DFT results

[rigid-ion Morse (force field)] alpha-cristobalite SiO2: energy difference ΔE relative to the anatase polymorph = -213.6 meV per atom